Calculations on the reactant complex of the gas-phase abstraction TaH3Cp2 + Br → TaH2Cp2 + HBr (doublet) with PBE0-D3(BJ)//ωB97X-D3(BJ) (remark: not checked against measurements; strong spin-orbit coupling is left out) yield an enthalpy minus the summed enthalpies of the isolated reactants, all at 298 K of 3.8 kJ/mol.